First-principles data

The band of the C-O stretch of CO bonded to Ru (mixed with the C-O stretch of CO bonded to W; one mode per cell) at the reacting site after the step W(CO)6 → W(CO)5* + CO* on bare Ru(0001) surface (1.0 nm² surface cell) was studied in r2SCAN+rVV10 (remark: the product may have lower forms), where its average interatomic distance in the bonds that stretch equals 1.152 Å and its Cartesian harmonic force constant k coupling the two atoms along their bond equals 97.1 eV/Å².
Ti on Ga's site in zinc-blende GaP (F-43m) (charge -1, spin 1, about Td symmetry, nucleus: Ti with 4 P at 2.45 Å, part of the defect and with the most spin) was studied in DD-PBE0 on HSE06 geometries (remark: transition-metal guests' couplings missed their lab check; much of the isotropic part may be the PAW potential's error; the orbital term is left out, and may be large), where its A_iso(⁴⁷Ti) equals 18.1 MHz.
A Zn atom (bonded to 4 O; 3.70 Å from the defect) at an O vacancy (charge +2; the missing O was bonded to 4 Zn; nearest metals Zn at 2.4 Å, Zn at 2.8 Å, Zn at 3.0 Å, Zn at 3.1 Å and Ga at 3.6 Å) in amorphous oxide with a metal composition of In:Ga:Zn = 1:3:6 was studied in r2SCAN meta-GGA (remark: not checked against measurements; a learned potential made the glass; includes a lasting rearrangement of the glass; without the cell's charged background, about 0.2 eV higher per unit of positive charge; with the core hole its sign may differ), where its Zn 1s binding energy shift in the initial-state approximation, relative to the Zn mean in the pristine film equals 0.13 eV and its initial-state chemical shift of the Zn 1s XPS binding energy from the same atom's defect-free value equals 0.13 eV.
Within PBEsol on HSE06 geometries, a Ru-for-Ti substitution in rutile titanium dioxide (charge 0, spin 1, about D2h symmetry, nucleus: O with 3 Ti at 1.91 to 1.99 Å, 5.39 Å from the atom with the most spin, mean of 4 alike) (remark: the sign means little, as η is near 1) is found to have a ¹⁷O NQCC of 1.05 MHz.
a ZrSSe (S-Zr-Se from the bottom) on SnS2 bilayer sliding from AbC AbC to AbC BcA stacking (stacking written from the bottom layer up, anion sites capitalized, lattice mismatch fully accommodated by strain) was studied in optB86b-vdW (remark: not checked against measurements), where its lattice constant equals 3.688 Å, its electrostatic potential step change (top − bottom, in vacuum) equals 17.7 mV and its reversible 2D polarisation P⊥ (half the absolute change in perpendicular dipole moment per unit area) equals 0.078 pC/m.
Be on Ga's site next to Li on Ga's site in beta-Ga2O3 (C2/m) (in its lowest form at each charge) was studied in DD-r2SCAN (remark: not checked against measurements), where its lowest eigenvalue of the elastic dipole tensor in charge state -1, with the Fermi level at the VBM (positive for lattice expansion) equals -1.4 eV, its intermediate principal double-force moment of the defect (elastic dipole, positive = expansive), charge -1, Fermi level at the top of the valence band equals 0.1 eV and its P1 in the -1 charge state for EF = Ev (elastic dipole principal values ordered P1 ≥ P2 ≥ P3, positive for dilatation of the crystal) equals 2.6 eV.
Within DFT (PBEsol), a-Ti36Al24N40 (quenched from the melt) (remark: a learned potential made the glass) is found to have a separation of the closest pair of Al atoms of 2.45 Å, a minimum Al–Ti interatomic distance of 2.45 Å, a minimum Al–N interatomic distance of 1.76 Å, a separation of the closest pair of Ti atoms of 2.49 Å, a minimum Ti–N interatomic distance of 1.86 Å and a separation of the closest pair of N atoms of 2.45 Å.
Within r2SCAN+rVV10, the band of the bend of OH bonded to Hf and Si (the lower in wavenumber of 2 such; one mode per cell) at the reacting site after the step O-H* + HfCl4 → O-HfCl3* + HCl on hydroxylated α-quartz SiO2(10-10) with 7.6 vicinal Si–OH per nm² (1.3 nm² surface cell) (remark: not checked against measurements; the product may have lower forms) is found to have an integrated IR absorption intensity per cell, polarised along the surface normal of 0.6 km/mol.
Within r2SCAN meta-GGA, Ni diffusion via vacancies in zirconium disilicide (Cmcm) (substitutional on the Si site, bound to V_Si, lattice parameters c < a < b, chemical-potential bounds set by elemental phases or spontaneous vacancies, no competing compounds) (remark: this method missed its lab check; diffusion in real samples may be far faster) is found to have an activation energy of diffusion with equilibrium vacancies, Zr-rich of 1.41 eV and an activation energy of diffusion with equilibrium vacancies, Si-rich of 2.20 eV.
Within optB88-vdW//rev-vdW-DF2, *CH3C(CH3)NCHCH2 → *CH3C(CH3)NCHCH + *H on Ni2Al3(10-11) (Al-terminated) (remark: not checked against measurements) is found to have an energy change of the surface reaction, each species adsorbed on its own of 0.25 eV.
Within ωB97M-V/SMD//B3LYP-D4, the aqueous oxidation of the Cd-Te bond of Cd(OH)(H2O)2-TeH (a cluster model of CdTe) by Br2 (3 further explicit waters, etchant at 1 mol/L, multistep oxidation) (remark: this method missed its lab check; no saddle was found, so a constrained structure stands in for it; a structure keeps a stray imaginary mode; includes the metal's uptake of water; the metal may hold too few waters) is found to have an activation free energy from the separated reactants to the first transition state (Te–Br bond formation) at 25 °C of 11.8 kJ/mol and a Gibbs energy of the third activated complex (Te-Br bond forming) minus the summed Gibbs energies of the individual reactants at 25 °C of -121.1 kJ/mol.
the aqueous cleavage of the Si-Si bond of SiHF-Si on an edge of a ten-atom cage cut from silicon and capped with H, as on a (100) face (a cluster model of silicon) by F⁻ with NH4⁺ (3 further explicit waters, etchant at 1 mol/L, its parts already together, associative path) was studied in B3LYP-D4/C-PCM (remark: this method missed its lab check; B3LYP-D4 and ωB97M-V disagree, so the saddle may be misplaced), where its free energy difference at 25 °C between the two points that fix the ωB97M-V barrier (upper minus lower) equals 85.6 kJ/mol.
A vacancy of O next to interstitial H in HfZrO4 (Pc) (on the O site with 1 Hf + 2 Zr neighbours at a mean 2.11 Å, net spin 0 μB at charge +1 and 1 μB at charge 0) was studied in DD-r2SCAN (remark: one charge is never the lowest (negative U); the host also self-traps holes; such values missed their lab check), where its PL FWHM (0 K, hole capture, initial charge 0) equals 0.52 eV.
RuO2 (P42/mnm) (rutile-type structure, in tension along [100], other stresses relaxed) was studied in r2SCAN meta-GGA (remark: run without spin, though a magnetic state lies lower at the highest stress; past the first instability in r2SCAN), where its relative change in volume ΔV/V0 under 17.5% tensile strain equals 1.5 %, its relative change in volume ΔV/V0 under 20% tensile strain equals 2.1 %, its relative change in volume ΔV/V0 under 22.5% tensile strain equals 2.7 %, its relative change in volume ΔV/V0 under 25% tensile strain equals 3.4 %, its relative change in volume ΔV/V0 under 27.5% tensile strain equals 4.4 % and its relative change in volume ΔV/V0 under 30% tensile strain equals 5.4 %.
Within r2SCAN with half a core hole, an O atom (neighbours In at 2.09 Å (which has 6 O), In at 2.10 Å (5 O), In at 2.11 Å (6 O)) in amorphous oxide with a metal composition of In:Ga:Zn = 4:1:1 (defect-free quenched configuration #5, spectral broadening 1 eV, measured ZnO peak used as the energy calibration standard) (remark: such values missed their lab check; a learned potential made the glass) is found to have a rising-edge energy at 0.25 Mb in the O K-edge absorption spectrum of 531.24 eV, a centroid energy of the O K-edge absorption spectrum between 528 and 548 eV of 538.21 eV, an O K-edge XANES peak energy (peak 1 of 3) of 533.3 eV, an absorption peak position E_peak at the O K edge (peak 2 of 3) of 537.6 eV and an O K-edge XAS peak energy E_peak (3rd of 3) of 539.5 eV.
Within rev-vdW-DF2, Ni(CH2CHCH2)Cp adsorbed on Si-terminated NiSi2(111) precovered with 15.6 Si per nm² (supercell area of 1.15 nm²) is found to have a shortest C–Si bond length between adsorbate and surface of 1.92 Å, a longest Ni–C bond in the adsorbed species of 2.13 Å and a r_max(C–C), adsorbate-internal bonds of 1.51 Å.
a metal-ferroelectric-metal stack of (001)-oriented P4mm BaTiO3 and Pt(001) electrodes at zero bias (BaO-terminated, 17 cation planes thick, fcc Pt electrodes lattice-matched to the film, sharp monodomain model, top interface's terminal cations fully replaced by Pb, P pointing up, toward the top interface) was studied in r2SCAN+rVV10 (remark: not checked against measurements), where its out-of-plane electric field Ez inside the film (negative if antiparallel to P) equals -0.2 MV/cm.
An In atom (neighbours O at 2.09, 2.26, 2.27, 2.29, 2.31 and 2.34 Å; nearest metal Ga at 3.08 Å; 3.84 Å from the defect) at an O vacancy (charge +2; the missing O was bonded to 2 In and 1 Ga; nearest metals Ga at 1.8 Å, In at 2.0 Å, In at 2.5 Å, In at 3.4 Å and Zn at 3.5 Å) in amorphous oxide with a metal composition of In:Ga:Zn = 3:1:1 was studied in r2SCAN meta-GGA (remark: such values missed their lab check, which had only other elements; a learned potential made the glass; includes a lasting rearrangement of the glass; the sign means little, as η is near 1), where its ¹¹⁵In NQCC (C_Q) equals 170 MHz and its EFG tensor asymmetry equals 0.90.
Within rev-vdW-DF2, CH3 adsorbed on Al-terminated RuAl(100) precovered with 1.9 dmbd per nm² (1.61 nm² cell, dmbd: 2,3-dimethylbutadiene) is found to have a shortest C–Al bond length between adsorbate and surface of 2.01 Å and a length of the C–H bond in the adsorbed state of 1.10 Å.
Within HSE06 hybrid DFT, a Nb-for-Al substitution in ordered AlSb0.125As0.875 (F-43m) (ordered-alloy host, Wyckoff position 16e, coordinated by 4 As atoms (mean bond length 2.48 Å)) is found to have an emission FWHM at 300 K for electron capture in charge state +1 of 0.22 eV.
Within r2SCAN meta-GGA, an O atom (bonded to 1 In and 2 Ga; 3.67 Å from the defect) at an O vacancy holding one H (charge +1; as H on metal; the missing O was bonded to 1 In and 2 Ga; nearest metals Ga at 1.6 Å, In at 2.3 Å, Ga at 2.7 Å, Ga at 2.9 Å and Ga at 3.2 Å) in amorphous indium gallium oxide with an atomic In:Ga ratio of 1:5 (remark: not checked against measurements; a learned potential made the glass; includes a lasting rearrangement of the glass; without the cell's charged background, about 0.2 eV higher per unit of positive charge; with the core hole its sign may differ) is found to have an O 1s binding energy shift in the initial-state approximation, relative to the O mean in the pristine film of 0.07 eV and an initial-state chemical shift of the O 1s XPS binding energy from the same atom's defect-free value of 0.35 eV.
An O atom (bonded to 4 Zn; 3.00 Å from the defect) at interstitial H (charge -1; as a hydroxyl; nearest metals Zn at 2.2 Å, Zn at 2.4 Å, Zn at 2.4 Å, Zn at 2.5 Å and Zn at 2.6 Å) in amorphous gallium zinc oxide with an atomic Ga:Zn ratio of 1:2 was studied in r2SCAN meta-GGA (remark: not checked against measurements; a learned potential made the glass; metals trap two of the electrons, and in HSE06 such forms are almost never as stable as charge +1; includes a lasting rearrangement of the glass; without the cell's charged background, about 0.2 eV higher per unit of positive charge; with the core hole its sign may differ), where its O 1s binding energy shift in the initial-state approximation, relative to the O mean in the pristine film equals 0.28 eV and its initial-state chemical shift of the O 1s XPS binding energy from the same atom's defect-free value equals 0.24 eV.
an extra Ag atom in PSG with P:Si = 1:8 (EF = Eg/2 above the VBM) was studied in r2SCAN+rVV10 on r2SCAN geometries (remark: not checked against measurements; the glass is a bond-switching model), where its lowest-energy charge state equals 1 e.
Within r2SCAN on r2SCAN+rVV10 geometries, a Cl atom (bonded to 3 Ta of the surface; one of 2 alike) of the adsorbed product of the step WCl4* → WCl3* + Cl* (earlier: WCl5 dissociates at its bond to Cl) on bare Ta(110) (coverage 0.81 per nm²) (remark: the product may have lower forms) is found to have a Bader atomic charge q(Cl) in the electronic ground state of -0.73 e, a Bader charge on Cl in the core-hole state, including the charge of the hole of -0.17 e, an adsorbate Bader electron gain in the core-hole state (overstates charge transfer) of 0.49 and a spread of initial-state Cl 2p3/2 binding-energy shifts over like sites (maximum minus minimum) of 0.19 eV.
Within r2SCAN meta-GGA, an O atom (bonded to 2 Ga and 1 Zn; 2.98 Å from the defect) (the lower in coupling of 2 such) at an O vacancy holding one H (charge +1; as H on metal; the missing O was bonded to 2 Ga and 1 Zn; nearest metals Ga at 1.9 Å, Ga at 1.9 Å, Zn at 2.3 Å, Zn at 3.6 Å and Zn at 3.7 Å) in amorphous oxide with a metal composition of In:Ga:Zn = 1:4:1 (remark: such values missed their lab check; a learned potential made the glass) is found to have a C_Q (e²qQ/h) of ¹⁷O of 4.73 MHz and an EFG tensor asymmetry of 0.30.
Within binary-encounter-Bethe (BEB) theory on G0W0 levels//ωB97X-D3(BJ), gaseous C4F10 (name: decafluorobutane) (remark: this method missed its lab check) is found to have a peak electron-impact total ionization cross section (TICS) of 16.9 Å².
An O-for-N substitution neighboring an O-for-N substitution in aluminum nitride (charge +1, spin 1/2, about Cs symmetry, nucleus: Al with 3 N at 1.88 to 1.91 Å and 1 O at 1.98 Å, 2.96 Å from the atom with the most spin, mean of 2 alike) was studied in DD-PBE0 on HSE06 geometries (remark: this charge is never the stable one), where its ²⁷Al quadrupolar coupling constant equals 10.7 MHz and its N↑ − N↓ in the atom's Voronoi cell equals 0.108 electrons.
Within HSE06 hybrid DFT, a Zn-for-Al substitution neighboring a Zr-for-Al substitution in α-alumina (charge +1, spin 1/2, about C1 symmetry, nucleus: Zn with 5 O at 1.88 to 2.23 Å, part of the defect, 2.41 Å from the atom with the most spin) (remark: the isotropic part lacks core polarization) is found to have a zinc-67 hyperfine interaction along the principal axis of weakest coupling of -11.3 MHz, a ⁶⁷Zn principal hyperfine coupling constant (intermediate in magnitude) of -19.4 MHz and a ⁶⁷Zn principal hyperfine coupling constant (largest in magnitude) of -22.2 MHz.
Within rev-vdW-DF2, an ordered monolayer of the phosphonic acid C18H39O3P (R-PO(OH)2 → RPO3* + H2, R = octadecyl) on bare Ag(111) (3.97 molecules per nm², 2 per cell) (remark: this kind of calculation missed its lab check) is found to have a monolayer thickness (top atom of the uncoated surface to top atom of the molecules, excluding H) of 18.9 Å.
the elementary step Si3H8* → SiH3SiHSiH3* + H* on the Co/Si-terminated CoSi(100) surface precovered by 2.6 acac nm⁻² (1.56 nm² cell, acac: acetylacetonate) was studied in r2SCAN+rVV10//rev-vdW-DF2 (remark: the same calculation in rev-vdW-DF2 missed its lab check on clean surfaces' barriers; an adsorbate has partly split; it may split as it lands; the slab's lower magnetic state isn't used), where its barrier height from the adsorbed reactant to the transition state equals 0.25 eV.
the reaction MoO2I2* → MoO2I* + I* on Mo(321) precovered with 16.2 B per nm² (1.11 nm² cell) was studied in rev-vdW-DF2 (remark: this method missed its lab check on clean surfaces' barriers; it may split as it lands; the search may have missed a lower arrangement of the layer; no saddle was found on the path), where its Ea along the proposed path (from the adsorbed reactant) equals 0.15 eV.
the MoF5···SiH3N(CH3)2 reactant complex on the gas-phase ligand-exchange pathway to Mo(N(CH3)2)F4 + SiH3F (spin-1/2 state) was studied in ωB97X-D3(BJ), where its entropy with respect to the infinitely separated reactants (298 K, 1 bar) equals -200.7 J/(mol K), its Hirshfeld charge of the first reactant fragment equals -0.22 e and its net unpaired spin population on the atoms from the first reactant equals 0.98.